PBEsol gives a neutral gallium-site vacancy (site 5 of 8) in rhombohedral Ga₈PAs₄Sb₃ (R3m) (pure-element reservoirs, 48-atom supercell) an energy of formation of 1.13 eV.
MS1 predicts that a neutral lithium interstitial in monoclinic In₂GaN₃ (Cc) (pure-element reservoirs, 36-atom supercell) (remark: doubtful: it includes the strain energy of another functional's geometry) has an energy of formation of 0.71 eV.